{"formula": "the reaction CH3C(CH2)CH2* → CH3C(CH)CH2* + H* on Mo(110)", "xc": "RPBE//rev-vdW-DF2", "remark": "not checked against measurements", "reaction energy with each species adsorbed separately [eV]": -0.36}
{"formula": "the gas-phase reaction Hf(CH3O)3Cp + C6H5OH → Hf(OC6H5)(CH3O)2Cp + CH3OH", "case": "second reactant: a molecular model of a phenolic hydroxyl; surface modeled: an oxidised carbon mask, or a resist", "xc": "transition-state theory with Eckart tunneling on r2SCAN-D4//ωB97X-D3(BJ)", "remark": "not checked against measurements; overstated, as the saddle lies below the reactants", "log10(k_∞/cm³ molecule⁻¹ s⁻¹) at 100 °C": -13.6, "log10(k_∞/cm³ molecule⁻¹ s⁻¹) at 200 °C": -14.3, "log10(k_∞/cm³ molecule⁻¹ s⁻¹) at 300 °C": -14.7, "log10(k_∞/cm³ molecule⁻¹ s⁻¹) at 400 °C": -14.9}
{"formula": "InGaZnO₄ (amorphous, low density, 5.24 g/cm³)", "case": "O atom (bonded to 2 In and 1 Ga at 1.84 to 2.22 Å), undefected host, quenched structure no. 4", "xc": "LAK on r2SCAN geometries", "remark": "such values missed their lab check; a learned potential made the glass", "oxygen-17 quadrupolar coupling C_Q [MHz]": 5.42}
{"formula": "gas-phase ion-pair formation e⁻ + BH2(OMe) → BH(OMe)⁺ + H⁻ + e⁻", "xc": "B2GP-PLYP-D3(BJ)//ωB97X-D3(BJ)", "remark": "not checked against measurements", "thermodynamic threshold (T = 0 K) [eV]": 10.12}
{"formula": "*ZnCl₂ → *ZnCl + *Cl over Ni(111)", "xc": "harmonic transition-state theory on RPBE//rev-vdW-DF2", "log10 k_fwd (s⁻¹) at 200 °C": 11.3, "log10 k_fwd (s⁻¹) at 300 °C": 11.5, "log10 k_fwd (s⁻¹) at 400 °C": 11.6, "log10 of the reverse reaction rate per site in s⁻¹ at unit coverages and 300 °C": 5.7, "log10 of the reactive sticking coefficient at 300 °C": -0.1}
{"formula": "gaseous HMe-amd", "case": "name: N,N'-dimethylacetamidine", "xc": "PBE0-D3(BJ)//ωB97X-D3(BJ)", "vertical ionization potential [eV]": 8.09, "adiabatic ionisation energy [eV]": 7.68}
{"formula": "the gas-phase dissociative electron attachment e⁻ + Sc(SH)2 → Sc(SH)⁻ + SH", "xc": "r2SCAN-D4//ωB97X-D3(BJ)", "remark": "not checked against measurements", "thermodynamic threshold (T = 0 K) [eV]": 2.89}
{"formula": "clean (1̄11) surface of monoclinic ZrO₂", "case": "ordered monolayer of the carboxylic acid C3H6O2 (R-COOH → RCOO* + H*, R = ethyl, H* on a surface anion), 2.25 molecules per square nanometre, with 1 in the computational cell", "xc": "BEEF-vdW on rev-vdW-DF2 geometries", "remark": "not checked against measurements", "reaction energy per molecule relative to the uncoated surface and gas-phase molecules (negative = favorable) [eV]": -2.05}
{"formula": "F-for-O substitution in amorphous Ga-Zn oxide with 1 Ga to every 1 Zn", "case": "on a threefold O site with Ga (1.80, 1.83 Å) and Zn (1.95 Å) neighbors in the defect-free host, Fermi energy at the conduction band edge, with respect to ½F₂ and ½O₂", "xc": "r²SCAN", "remark": "a learned potential made the glass; not checked against measurements; one site in one model", "formation energy in charge state +1 [eV]": -0.50}
{"formula": "a-InGaZnO (In:Ga:Zn = 2:2:1)", "case": "In atom (bonded to 5 O; 3.32 Å from the defect) at interstitial H (charge +1; as a hydroxyl; nearest metals Zn at 2.3 Å, In at 2.5 Å, Zn at 2.6 Å, In at 2.6 Å and In at 2.8 Å)", "xc": "LAK on r2SCAN geometries", "remark": "such values missed their lab check, which had only other elements; a learned potential made the glass", "C_Q(¹¹⁵In) [MHz]": -173}
{"formula": "a-HfO₂/a-InGa₃Zn₂O₈ stack", "case": "model's 3 O atoms bonded to one Ga, one Hf and one Zn in the amorphous InGa3Zn2O8 in a stack", "xc": "PBEsol on HSE06 geometries", "remark": "atoms' shifts narrowly missed their lab check; one small model of the interface", "average O 1s binding-energy shift in the initial-state approximation, referenced to the mean of the oxygen atoms inside the amorphous InGa₃Zn₂O₈ [eV]": -0.51, "min. initial-state O 1s CLS (vs. a-InGa₃Zn₂O₈ interior average) [eV]": -0.66, "maximum initial-state O 1s core-level shift relative to the mean line inside the amorphous InGa₃Zn₂O₈ [eV]": -0.38}
{"formula": "CaCu5-type SrCu5", "sg": "P6/mmm", "xc": "r²SCAN", "remark": "not checked against measurements", "Sr s-orbital share of the PDOS at E_F [%]": 6, "PDOS_Sr-p(E_F)/ΣPDOS(E_F) [%]": 1, "Sr d-orbital share of the PDOS at E_F [%]": 10, "Cu s-orbital share of the PDOS at E_F [%]": 36, "PDOS_Cu-p(E_F)/ΣPDOS(E_F) [%]": 23, "Cu d-orbital share of the PDOS at E_F [%]": 24}
{"formula": "beta-Ga₂O₃", "sg": "C2/m, #12", "case": "v_Ga–Ge_Ga center, charge-state-specific ground-state geometry", "xc": "DD-r2SCAN", "remark": "not checked against measurements", "relaxation volume of the defect with charge 0 [Å3]": -6.4}
{"formula": "polar o-HfO₂ with 6.25% of the cations replaced by Ce", "case": "(001) film with ε_xx = ε_yy = 0% in the film plane, one quasirandom Hf₃₀Ce₂O₆₄ supercell, monodomain, index 1 for the long axis, index 3 for the polarization direction relative to fluorite", "xc": "r²SCAN", "remark": "not checked against measurements", "piezoelectric tensor component e33 [C/m²]": -1.35, "piezoelectric tensor component e31 [C/m²]": -1.81, "piezoelectric tensor component e32 [C/m²]": -1.47, "piezoelectric tensor component e15 [C/m²]": -0.26, "piezoelectric tensor component e24 [C/m²]": 0.62}
{"formula": "gas-phase dissociative electron attachment e⁻ + SiCl2(OiPr) → SiCl(OiPr) + Cl⁻", "xc": "PBE0-D3(BJ)//ωB97X-D3(BJ)", "remark": "not checked against measurements", "thermodynamic threshold (T = 0 K) [eV]": -0.66}
{"formula": "a regular Si-Si bond near the interface of SiO2 on Si(001)", "case": "0.2 Å into the amorphous SiO2 from interface 2, total charge 0, reaction: Si-Si + H2 → Si-H + H-Si", "xc": "r²SCAN", "remark": "one path at one site in one model; not checked against measurements", "reaction energy [eV]": 0.27}
{"formula": "a-InGaZnO (In:Ga:Zn = 4:2:3)", "case": "O atom (bonded to 3 In and 1 Zn at 2.01 to 2.24 Å), undefected host, quenched structure no. 5", "xc": "r2SCAN with semicore states", "remark": "such values missed their lab check; a learned potential made the glass", "oxygen-17 quadrupolar coupling C_Q [MHz]": 1.96}
{"formula": "gas-phase dissociative ionization e⁻ + Nb(O)Me2 → NbMe2 + O⁺ + 2 e⁻", "xc": "CCSD(T)//ωB97X-D3(BJ)", "remark": "not checked against measurements; a large triples correction", "thermodynamic threshold (T = 0 K) [eV]": 21.43}
{"formula": "gas-phase reaction YCl2(OMe) → YCl2 + OMe", "xc": "PBE0-D3(BJ)", "Y-O bond distance to the departing ligand in the reactant complex [Å]": 1.968, "total Wiberg-Mayer bond order to the leaving ligand": 1.03, "relaxed stretching force constant of the bond being broken [N/m]": 352, "net charge on the dissociating ligand in the undissociated reactant from Bader analysis [e]": -0.68, "bond snapping energy (electronic, unrelaxed fragments) [kJ mol⁻¹]": 489}
{"formula": "H atom transfer from adsorbed SiH₂I₂ to the Si-terminated NiSi₂(111) surface, leaving SiHI₂*", "xc": "harmonic transition-state theory on RPBE//rev-vdW-DF2", "log10 of the reverse reaction rate per site in s⁻¹ at unit coverages and 300 °C": 0.6, "log10 of the reactive sticking coefficient at 300 °C": -12.2}
{"formula": "gaseous tetramethylethylenediamine (tmeda)", "case": "C atom (bonded to 2 H, N and C; one of 2 alike), gas phase, single molecule", "xc": "r2SCAN ΔSCF on r2SCAN+rVV10 geometries", "vacuum-referenced C 1s core-level binding energy calibrated against one experimental peak [eV]": 290.98, "C 1s chemical shift referenced to the carbon atom bonded to 4 H in the free CH₄ molecule [eV]": 0.14, "initial-state term of ΔE_B(C 1s) relative to C attached to 4 H in CH₄ gas [eV]": 1.11, "final-state relaxation contribution to the C 1s chemical shift from carbon bonded to 4 hydrogen atoms in the free CH₄ molecule [eV]": -0.97}
{"formula": "bixbyite In2O3", "sg": "Ia-3", "case": "vacancy of O, charge +1, spin 1/2, about C1 symmetry, nucleus: In with 6 O at 2.12 to 2.23 Å, 6.75 Å from the atom with the most spin", "xc": "HSE", "remark": "probably depends on the cell's size; the isotropic part lacks core polarization", "isotropic part of the ¹¹⁵In hyperfine interaction [MHz]": 155, "axial hyperfine parameter b for indium-115 (with A∥ = a + 2b) [MHz]": 1.26}
{"formula": "hydroxylated rutile SnO2(110), with 4.7 terminal OH and 4.7 bridging OH per nm²", "case": "Hf atom (in Cl3Hf; bonded to 3 Cl, and to 2 O of the surface) of the adsorbed product of the step O-H* + HfCl4 → O-HfCl3* + HCl, coverage 0.78 × 10¹⁴ cm⁻²", "xc": "HSE06 ΔSCF on r2SCAN+rVV10 geometries", "remark": "not checked against measurements; the product may have lower forms; less sure for a transition metal in a compound", "Hf 4f7/2 chemical shift referenced to the hafnium atom bonded to 4 Cl in the free HfCl₄ molecule [eV]": -2.26}
{"formula": "Si at the coincidence interface of Rh(111) with Ta-terminated WC-type TaN(0001)", "case": "one solute atom per 1.00 nm², matched at 16:13 surface cells, rotated by 13.9°, TaN strained by 1.5% and 1.5%", "xc": "RPBE", "remark": "not checked against measurements; an idealized interface, with no sites tried inside the TaN", "segregation energy at the most stable site, relative to a substitutional site in bulk Rh (negative = favorable segregation) [eV]": -0.02}